DFT results

* trigonal C2PbSi in P3m1, #156: DFT (LDA) reciprocal of the direction-averaged inverse hole effective mass 0.435 mₑ, polycrystalline shear modulus in the Voigt-Reuss-Hill approximation 115.7 GPa, Young's modulus (Voigt–Reuss–Hill average) 279.9 GPa, elastic stiffness coefficient c11 326.8 GPa, elastic stiffness coefficient c12 90.38 GPa
* wurtzite AlSb, shear strain of +3% between the [11-20] and [0001] directions: DFT-PBE lowest optical-branch frequency at the BZ center (negative for an imaginary mode) 47.18 cm-1
* rhombohedral ordered Hg0.5Zn0.5Te in R-3m, #166: DFT (LDA) calculated band gap 0.00 eV
* monoclinic F2O9Sn2V4 in C2/m, #12: DFT (r2SCAN) largest on-site spin moment 1.160 μ_B
* InSbSeTe2, 2D form, in-plane ε_xx = ε_yy = +3%: DFT-PBE reciprocal of the direction-averaged inverse hole effective mass 0.927 mₑ, elastic strain energy 12.28 meV/atom, mean in-plane 2D stress (positive = tensile) 2.009 N/m
* monoclinic F5KNaNi in C2/m, #12: DFT (r2SCAN) net magnetization 0.00 μB/atom
* tetragonal Al2LaO6Y in P4/mmm, #123, -1.6% strain applied along the [001] axis: DFT-PBEsol lattice parameter along the a axis 5.293 Å, lattice constant c 3.659 Å, theoretical density 6.119 g cm⁻³, mean nearest-neighbor separation 2.004 Å, min. Al–1NN distance 1.829 Å, distance from aluminum to the furthest atom in its first coordination sphere 1.872 Å
* monoclinic Ba3Co2O14Si4 in C2, #5: DFT (r2SCAN) largest on-site spin moment 2.980 μ_B